Simulation summary

Q: What does r²SCAN give for Be$_2$Ge$_2$As$_3$P in C2?
A: The electronic permittivity by r2SCAN is 10.75.

Task: estimate the r2SCAN+rVV10 result for Ag2CuTaTe4 in P-42m.
Answer: volume 30 Å³/atom

Q: What does HSE give for LiNbO3-type MgTiO3 in R3c?
A: The calculated band gap is 5.1 eV.
In experiments on MgTiO3 (geikielite, R-3), the band gap is 3.7 eV.

Q: What does r²SCAN give for Mn$_5$Ni$_8$Sn$_3$ in R$\bar{3}$m?
A: The bulk modulus is 149 GPa.

Task: estimate the r²SCAN result for La$_3$Mn$_2$S$_6$Br in P2$_1$.
Answer: magnetic moment 0.0 μB/atom

Task: estimate the r2SCAN+rVV10 result for Ba$_3$Y$_4$O$_9$ in R32.
Answer: formation energy -3.5 eV/atom

Q: What does r2SCAN+U give for MnSnO3 in R3c?
A: The formation energy is -2.0 eV/atom.

Task: estimate the r²SCAN result for Ti$_5$Si$_3$C in P6$_3$/mcm.
Answer: formation energy -0.9 eV/atom

Task: estimate the r²SCAN result for MgNi$_2$P$_4$ in Fddd.
Answer: formation energy -0.3 eV/atom

Task: estimate the r2SCAN+U result for MnP$_4$O$_{11}$ in P2$_1$/c (remark: the magnetic order is undecided).
Answer: magnetic moment 0.0 μB/atom

Task: estimate the r²SCAN result for indium orthovanadate-V(11$\bar{1}$) surface.
Answer: surface energy 0.8 J/m2

Task: estimate the r²SCAN result for CaRu$_3$O$_{12}$ in Cc.
Answer: formation energy -1.0 eV/atom

Q: What does r2SCAN+rVV10 give for NaSi2N3 in Cmc21?
A: The magnetic moment is 0.0 μB/atom.

Task: estimate the r2SCAN+U result for copper(II) niobate (CuNb$_2$O$_6$) in Pbcn.
Answer: density 5.63 g/cm³ and energy above competing phases -3 meV/atom
As measured, CuNb2O6 (phase not stated) has a density of 5.6 g/cm³.

Task: estimate the r²SCAN result for La$_3$Pd$_2$Ge$_2$ in Immm.
Answer: calculated band gap 0.0 eV

Task: estimate the r²SCAN result for NH$_4$CaCl$_3$(100) surface in Pmc2$_1$.
Answer: surface energy 0.3 J/m2

Q: What does r²SCAN give for NaP$_4$N$_7$(001) surface in C2/c?
A: The surface energy is 1.4 J/m2.

Q: What does r²SCAN give for PbMgO$_3$ in R3c?
A: The bulk modulus is 135 GPa.

Q: What does r2SCAN+rVV10 give for Tl$_2$MnGeTe$_4$ in I$\bar{4}$2m?
A: The largest atomic moment is 4.37 μB, the magnetisation is 0.00 T and the lead of parallel spins over the best other order is -22 meV per magnetic atom.

Q: What does PBEsol+DMFT at 600 K with a fixed double counting, paramagnetic give for HoVB$_4$ in Pbam (remark: 4f levels left out; 4f moments left out)?
A: The paramagnet's gap by DMFT is 0.0 eV, the mass enhancement by DMFT is 1.23, the electronic heat capacity coefficient γ by DMFT, per formula unit is 4.3 mJ/(mol K²), the instantaneous local moment by DMFT is 1.775 μB and the lasting local moment by DMFT is 0.25 μB.

Task: estimate the r²SCAN result for Cu$_2$Al$_2$Se$_3$S in C2.
Answer: shear modulus 33 GPa and Young's modulus 87 GPa

Task: estimate the diffusion Monte Carlo on cohesion (with LDA's fixed nodes, against r2SCAN) result for high-temperature clinoenstatite (magnesium metasilicate).
Answer: correction by diffusion Monte Carlo to the cohesive energy -0.01 eV per atom

Task: estimate the AMSET (on r2SCAN's bands) result for SbSe$_2$ in Cmc2$_1$.
Answer: mobility of electrons in the cell 83.7 cm²/(V s) and mobility of holes in the cell 61.8 cm²/(V s)

Q: What does r²SCAN give for the (10-11) surface of Ir3Si2 in P-6m2 (remark: perhaps lowered by a distortion)?
A: The surface energy is 0.9 J/m2.